Computed values

| compound | system | functional | remark | overall reaction energy, separated reactants to separated products [eV] | reaction energy from the separated reactants to the adsorbed products, before desorption [eV] | E_des of the gaseous product [eV] |
|---|---|---|---|---|---|---|
| HfF4 (100) surface | ligand transfer F* + BCl3 → Cl* + BFCl2, which hands Cl to a top Hf atom (originally bonded to 6 F; already with 2 Cl in place of as many F), 1.52 nm² supercell | r²SCAN+rVV10 | not checked against measurements; other bonds change too | 0.20 | -0.49 | 0.69 |